Simulation summary

Within GGA-PBEsol, Ga6PAs3Sb2 [Cm] (on the lattice of In6PAs3Sb2) is found to have a mean distance to the nearest neighbour of 2.608 Å and a mean distance from the Ga site to its first shell of neighbours of 3.003 Å. Within r²SCAN+D3(BJ), Cd3Br4Cl2 [P-1] (-3.6% biaxial strain parallel to (100), zero out-of-plane strain) is found to have a mean distance to the nearest neighbour of 2.677 Å, a shortest distance from Br to its first shell of neighbours of 2.734 Å and a longest distance from Br to its first shell of neighbours of 2.754 Å. MnAuP [P-62m] (at the lattice parameters of MnNiP) was studied in GGA-PBEsol, where its mean distance to the nearest neighbour equals 2.177 Å and its mean distance from the Au site to its 4 nearest neighbours equals 2.222 Å. Al4PAs2Sb [Pmm2] (uniaxial strain ∥ [100]: +2.4%, transverse dimensions constant) was studied in GGA-PBEsol, where its mean distance to the nearest neighbour equals 2.459 Å, its shortest distance from Sb to its first shell of neighbours equals 2.632 Å and its longest distance from Sb to its first shell of neighbours equals 2.655 Å. NiCu4 [R-3m] (+2.4% uniaxial strain along [0001], other dimensions held) was studied in GGA-PBEsol, where its mean distance to the nearest neighbour equals 2.496 Å, its shortest distance from Ni to its first shell of neighbours equals 2.496 Å and its longest distance from Ni to its first shell of neighbours equals 2.511 Å. Within GGA-PBE, a sheet of SnO (strained +1.5% along both in-plane axes) is found to have a mean distance to the nearest neighbour of 2.272 Å, a height between the outermost atoms of 2.321 Å, a shortest distance from O to its first shell of neighbours of 2.272 Å and a longest distance from O to its first shell of neighbours of 2.272 Å. Within rev-vdW-DF2, Ti2S3Se [P3m1] (+1.5% biaxial strain in the (0001) plane, other dimensions held) is found to have a mean distance to the nearest neighbour of 2.452 Å, a shortest distance from Ti to its first shell of neighbours of 2.410 Å and a longest distance from Ti to its first shell of neighbours of 2.575 Å. Within GGA-PBEsol, Ruddlesden-Popper Sr2SnO4 [I4/mmm] (+2% biaxial strain parallel to (100), zero out-of-plane strain) is found to have a mean distance to the nearest neighbour of 2.169 Å, a shortest distance from Sn to its first shell of neighbours of 2.027 Å and a longest distance from Sn to its first shell of neighbours of 2.081 Å.